Mo2TaTi2 (space group I4/mmm, No. 139) / r²SCAN+rVV10 / energy of formation: -0.08 eV/atom
Cr4Zr4Si7 (space group I4/mmm, No. 139), spin polarization neglected / r2SCAN meta-GGA / density: 5.74 g/cm³ / cohesive energy: 5.19 eV/atom / states at Fermi level: 0.805 per eV per atom
(041)-oriented Zn2PdGd surface (space group Cmcm, No. 63) / r2SCAN meta-GGA / work function: 3.48 eV
NbTi5C3 (space group C2/m, No. 12) / r2SCAN meta-GGA / density: 5.11 g/cm³ / energy above competing phases: 82 meV/atom / cohesive energy: 6.53 eV/atom / states at Fermi level: 0.53 per eV per atom
Ni8TmLi3 (space group R3m, No. 160) / r2SCAN meta-GGA / bulk modulus: 126 GPa
chalcopyrite MgSiAs2 / r²SCAN0 / volume: 23.1 Å³/atom
(210)-oriented Rh5Mg2GeB2 surface (space group P4/mbm, No. 127) / r2SCAN meta-GGA / surface energy: 2.03 J/m2
ZrAg3F7 (space group Cm, No. 8) / r²SCANh / theoretical least direct gap: 3.21 eV / density: 5.64 g/cm³ / energy above competing phases: 16 meV/atom